a lone Cl atom on a substrate-free pristine SiO2 bilayer with a hexagonal lattice was studied in r²SCAN+rVV10 (remark: r2SCAN+rVV10 missed the one such barrier measured; the atom probably desorbs more easily than it passes), where its penetration barrier through the sheet from the landing site equals 0.61 eV and its barrier to pass through the sheet from its deepest site equals 0.79 eV.
Within rev-vdW-DF2 on r²SCAN+rVV10 geometries, an isolated W atom on suspended single-layer h-BN containing a V_B, strained 2% biaxially in tension (remark: not checked against measurements; assumes that the spin changes freely; leaving the opening costs more) is found to have a penetration barrier through the sheet from the landing site of 0.91 eV.
Within HSE06+rVV10 on r²SCAN+rVV10 geometries, Sn on free-standing divacancy graphene (remark: not checked against measurements; a trap on the path costs more to leave; the highest hop lies on one face, not in the crossing; leaving the opening costs more) is found to have a penetration barrier through the sheet from the landing site of 0.46 eV.
one W atom on free-standing pristine monolayer 1T-HfSe2 was studied in RPBE on r²SCAN+rVV10 geometries (remark: not checked against measurements), where its penetration barrier through the sheet from the landing site equals 1.36 eV.
Within rev-vdW-DF2 on r²SCAN+rVV10 geometries, single Co atom on free-standing ML 1H-MoSe2 with one empty Se column (remark: not checked against measurements; assumes that the spin changes freely; leaving the opening costs more) is found to have a penetration barrier through the sheet from the landing site of 0.71 eV.
isolated Sb atom on substrate-free single-layer h-BN with a 21.8° misorientation tilt boundary of pentagons and heptagons having homonuclear N-N bonds was studied in rev-vdW-DF2 on r²SCAN+rVV10 geometries (remark: not checked against measurements), where its energy barrier for penetration through the sheet from above, measured from the landing site equals 3.97 eV and its Ea for penetration of the sheet from below, from the landing site equals 3.96 eV.
single Ag atom on freestanding 1H-WS2 monolayer with two adjacent S vacancies in the top S layer was studied in r²SCAN+rVV10 (remark: not checked against measurements), where its energy barrier for penetration through the sheet from above, measured from the landing site equals 6.03 eV and its Ea for penetration of the sheet from below, from the landing site equals 4.59 eV.
Within HSE06+rVV10 on r²SCAN+rVV10 geometries, lone silver adatom on suspended monolayer graphene with a carbon monovacancy (remark: not checked against measurements) is found to have a penetration barrier through the sheet from the landing site of 3.07 eV and an activation energy for penetration of the sheet from its lowest-energy site of 3.05 eV.
Within rev-vdW-DF2 on r²SCAN+rVV10 geometries, a single Cu adatom on free-standing pristine monolayer h-BN under 2% biaxial tensile strain (remark: not checked against measurements) is found to have a penetration barrier through the sheet from the landing site of 6.31 eV.
Within r²SCAN+rVV10, one Ir atom on a freestanding ML h-BN membrane with a double-vacancy (DV) defect (remark: not checked against measurements; leaving the opening costs more) is found to have a penetration barrier through the sheet from the landing site of 0.67 eV.
Within RPBE on rev-vdW-DF2 geometries, single In atom on free-standing monolayer 1H-TaS2 with one S of the top layer substituted by O (remark: not checked against measurements) is found to have an energy barrier for penetration through the sheet from above, measured from the landing site of 4.91 eV and an Ea for penetration of the sheet from below, from the landing site of 4.94 eV.
Within rev-vdW-DF2 on r²SCAN+rVV10 geometries, single Bi atom on free-standing monolayer 1H-WSe2 with one Se of the top layer substituted by O (remark: not checked against measurements; assumes that the spin changes freely) is found to have an energy barrier for penetration through the sheet from above, measured from the landing site of 5.90 eV and an Ea for penetration of the sheet from below, from the landing site of 5.74 eV.
one Au atom on free-standing nanoporous graphene with a pore made by removing one carbon hexagon, its 6 rim atoms replaced by O was studied in r²SCAN+rVV10 (remark: not checked against measurements; the saddle is unconfirmed), where its penetration barrier through the sheet from the landing site equals 0.53 eV.
Within rev-vdW-DF2 on r²SCAN+rVV10 geometries, single Ga atom on suspended single-layer 1T-PtS2 with one V_S in the top face (remark: not checked against measurements; a trap on the path costs more to leave; from below, a trap on the path costs more to leave) is found to have an energy barrier for penetration through the sheet from above, measured from the landing site of 1.61 eV and an Ea for penetration of the sheet from below, from the landing site of 1.31 eV.
Within rev-vdW-DF2 on r²SCAN+rVV10 geometries, lone Pd adatom on a suspended h-BN sheet, one layer thick, with a tetravacancy of one N and its three neighbours, its 6 edge atoms replaced by O (remark: not checked against measurements) is found to have a penetration barrier through the sheet from the landing site of 0.10 eV.
isolated Cd atom on a suspended pristine 1T-ZrS2 monolayer was studied in HSE06+rVV10 on r²SCAN+rVV10 geometries (remark: not checked against measurements; may not be converged; assumes that the spin changes freely), where its penetration barrier through the sheet from the landing site equals 4.04 eV.